DFT results

CuGeO$_{3}$ (C2/m) was studied in r2SCAN+U+rVV10, where its field gradient Vzz (Cu) equals -15.2 ×10²¹ V/m², its field gradient's asymmetry (Cu) equals 0.12, its quadrupole coupling size (Cu) equals 81.0 MHz, its highest NQR line (Cu) equals 40.6 MHz, its field gradient Vzz (Ge) equals 3.30 ×10²¹ V/m² and its field gradient's asymmetry (Ge) equals 0.54. Within r2SCAN, ZnPdNiMg (F$\bar{4}$3m) is found to have a permittivity at 633 nm (ε1) of -5.0 and a permittivity at 633 nm (ε2) of 14. Li$_{6}$Ge$_{2}$O$_{7}$ (P2$_{1}$/c) was studied in r2SCAN, where its distance to the next valence band equals 0.00 eV. Within r2SCAN, Zr3Ta4 (I4/mmm) is found to have a reflectance (450 nm) of 46 %, a reflectance (550 nm) of 54 %, a reflectance (633 nm) of 62 % and a reflectance (650 nm) of 64 %. Within r2SCAN, Ga$_{2}$In$_{9}$Sr$_{3}$ (Immm) is found to have a colour CIELAB (L*) of 84, a colour CIELAB (a*) of 0.00, a colour CIELAB (b*) of -2 and a colour CIELAB (C*) of 3. Zn$_{3}$NiSr$_{2}$ (Pmm2) was studied in r2SCAN, where its mean Bader basin volume (Sr) equals 20.6 Å³, its mean Bader basin volume (Ni) equals 24.4 Å³ and its mean Bader basin volume (Zn) equals 25.7 Å³. Ga$_{2}$RhMn (P4/mmm) was studied in r2SCAN, where its resistivity times mean free path along worst axis equals 14.0 ×10⁻¹⁶ Ω m² and its spin polarisation of current equals 17 %. triclinic NbS$_{3}$ was studied in r2SCAN+rVV10, where its electrons per atom (filled shells, Nb 4d) equals 4.0, its band centre from the valence band top (filled shells, Nb 4d) equals -3.41 eV, its electrons per atom (filled shells, S 3p) equals 4.3 and its band centre from the valence band top (filled shells, S 3p) equals -4.22 eV.